PET-MAD-S 1.6 (machine-learned potential) gives Sn2S3Se (space group Ima2) (-3% biaxial strain in the (001) plane, other dimensions held) a strain energy per atom of 16.01 meV per atom and a direction-averaged in-plane stress σip (positive for tension) of -3.735 GPa.
r²SCAN predicts that Mg₂CdZn₂Se₅ (space group R3m) (+1.5% equibiaxial strain in (0001)) has a strain energy per atom of 3.540 meV per atom and a direction-averaged in-plane stress σip (positive for tension) of 1.468 GPa.
GGA-PBEsol gives SrCa₅O₆ (space group C2/m) (-1.5% equibiaxial strain in (001)) a strain energy per atom of 4.712 meV per atom and a direction-averaged in-plane stress σip (positive for tension) of -3.645 GPa.
mBEEF gives delafossite AgInO2 (space group R-3m) (-2% uniaxial strain along [11-20]) a strain energy per atom of 3.033 meV per atom and a longitudinal stress in uniaxial tension (+) or compression (−) of -2.821 GPa.
PET-MAD-S 1.6 (machine-learned potential) predicts that Ra2LaMoO6 (space group Fm-3m) (-1.5% biaxial strain in the (001) plane) has a strain energy per atom of 10.38 meV per atom and a direction-averaged in-plane stress σip (positive for tension) of -4.369 GPa.
GGA-PBEsol gives zinc-blende ZnSe (+2.25% uniaxial deformation along [110], cell otherwise fixed) a strain energy per atom of 3.783 meV per atom and a longitudinal stress in uniaxial tension (+) or compression (−) of 2.370 GPa.
GGA-PBEsol predicts that Ge2SiN4 (space group Imma) (-0.75% biaxial strain in the (001) plane) has a strain energy per atom of 1.509 meV per atom and a direction-averaged in-plane stress σip (positive for tension) of -3.480 GPa.
PET-OMat-S (machine-learned potential) gives HfTiGe₄ (space group Amm2) (+1.2% equibiaxial strain in (001)) a strain energy per atom of 2.991 meV per atom and a direction-averaged in-plane stress σip (positive for tension) of 2.276 GPa.